Task: estimate the r2SCAN result for Si_P at the P core of the perfect 60° dislocation in gallium phosphide (GaP) in F-43m, #216 (Burgers vector 1/2⟨110⟩, line along ⟨110⟩, glide plane (111), core structure: glide set, with a 5/7 ring and a single period, one defect per 15.4 Å of line) (remark: this method missed its lab check in Si; includes the potential of a charged line, which depends on the cell).
Answer: dislocation binding energy for a Fermi level 0.38 eV above the valence band maximum, positive if attractive 1.89 eV and dislocation binding energy for a Fermi level 1.11 eV above the valence band maximum, positive if attractive 0.43 eV

Task: estimate the dielectric-dependent r²SCAN hybrid on r²SCAN geometries result for interstitial H at the As core of the perfect 60° dislocation in GaAs in F-43m (Burgers vector 1/2⟨110⟩, line along ⟨110⟩, glide plane (111), core structure: glide set, with a 5/7 ring and a single period, one defect per 16.0 Å of line) (remark: the same calculation in r2SCAN missed its lab check in Si; includes the potential of a charged line, which depends on the cell).
Answer: defect–dislocation binding energy for q = +1, positive for attraction 1.39 eV

Task: estimate the HSE06 on r²SCAN geometries result for Si-site Ga impurity at the Lomer edge dislocation with C core in SiC in F-43m, #216 (Burgers vector 1/2⟨110⟩, line along ⟨110⟩, glide plane (001), core structure: 5/7 ring, one defect per 12.3 Å of line) (remark: the same calculation in r2SCAN missed its lab check in Si; the crystal between the cell's cores is strongly sheared).
Answer: defect–dislocation binding energy for q = -1, positive for attraction 1.34 eV

Task: estimate the r2SCAN result for interstitial Li at the As core of the 30° Shockley partial in BAs in F-43m (Burgers vector 1/6⟨112⟩, line along ⟨110⟩, glide plane (111), core structure: glide set, with its core atoms paired along the line, one defect per 13.5 Å of line) (remark: this method missed its lab check in Si; the core shifts or is rebuilt, so it depends on the defects' spacing; includes the potential of a charged line, which depends on the cell).
Answer: dislocation binding energy for a Fermi level 0.11 eV above the valence band maximum, positive if attractive 0.22 eV and dislocation binding energy for a Fermi level 0.7 eV above the valence band maximum, positive if attractive 1.13 eV